AlRu2Nb (P4/mmm), (110) surface plane, 4.4-Å-thick slab / r2SCAN+rVV10 / work function Φ 4.69 eV
Ni4Co3Fe (R3m), (11-20) surface plane, 6.1-Å-thick slab / r²SCAN / work function Φ 4.31 eV
Ti2PdN (R-3m), (11-20) surface, 8.8 Å film / HSE / work function Φ 3.34 eV
Ti6CSb2 (Fm-3m), (111) surface plane, 9.6-Å-thick slab / r2SCAN+D3(BJ)+SOC / work function Φ 4.02 eV
Ni2SrSi (Pmmn), (100) surface plane, 4.0-Å-thick slab / GGA-PBEsol / work function Φ 3.45 eV
MgZn2-type Cd2Yb, (10-10) surface plane, 15.4-Å-thick slab / HSE / work function Φ 3.20 eV
Al4CoIr5, (110) slab, ~8 Å thick / HSE (remark: doubtful) / work function Φ 4.95 eV
PtRu (P4/nmm), (110) surface plane, 5.7-Å-thick slab / r²SCAN / work function Φ 5.19 eV
Co3Fe4 (R-3m), (0001) surface plane, 11.3-Å-thick slab / r2SCAN+rVV10 / work function Φ 4.05 eV
FeScSi, (100) slab, ~10 Å thick, indexed on the ordered crystal's axes, outermost Fe replaced by Mn / r²SCAN (remark: doubtful: the cell isn't fully relaxed) / work function Φ 3.88 eV
Ga4Co5Mg (P4/mmm), (110) surface plane, 4.1-Å-thick slab / GGA-PBEsol / work function Φ 4.40 eV
Rh3GeBi2 (Cmc21), (100) surface, 5.8 Å film / GGA-PBEsol / work function Φ 4.25 eV
La2GaAl5 (Amm2), (010) surface, 13.2 Å film / N12 / work function Φ 3.21 eV
Al4Ni2PtRu (P4mm), (110) surface plane, 10.6-Å-thick slab / r2SCAN+rVV10 / work function Φ 4.89 eV
ScZr2Au6 (C2/m), (100) surface, 8.6 Å film / HSE / work function Φ 3.71 eV
PdRhBaSb2 (P4/nmm), (100) surface plane, 4.7-Å-thick slab / optB88-vdW / work function Φ 3.14 eV
MoGeO2 (R-3m), (11-20) surface, 8.4 Å film / BLYP / work function Φ 3.37 eV
InAuMg, (110) slab, ca. 9 Å thick, outermost gold exchanged for copper / r²SCAN / work function Φ 3.97 eV
Ti2RuAl3 (P63/mmc), (10-10) surface, 4.4 Å film / GGA-PBEsol / work function Φ 3.87 eV
W2SeTe3 (Pm), isolated sheet, 4L / r2SCAN-L (remark: doubtful) / work function Φ 4.39 eV
NbTa6 (R-3), (10-11) surface plane, 8.2-Å-thick slab / vdW-DF / work function Φ 3.63 eV
TaNiGe (Pnma), (001) surface, 3.6 Å film / GGA-PBEsol / work function Φ 4.18 eV
PbAgLa, (11-20) slab, ~7 Å thick / r²SCAN / work function Φ 3.78 eV
BiIrY (P-62m), (10-10) surface plane, 19.7-Å-thick slab / GGA-PBEsol / work function Φ 3.33 eV